Computed values

| crystal | space group | system | method | result |
|---|---|---|---|---|
| rhombohedral LiInS2 | R3m | (11-20) surface plane, 3.8 Å film | PBEsol | specific surface energy 0.26 J m-2 |
| trigonal Sc2GaN3 | P-3m1 | Zr substitutional on Sc, 1 in 8 | PBEsol | substitution energy E_sub 0.32 eV |
| cubic Nb6BiSb | Pm-3 | - | PBEsol | cell length a 5.267 Å |
| rhombohedral Na2HCl | R-3m | (11-20) surface plane, 7.4 Å film | PBEsol | specific surface energy 0.32 J m-2 |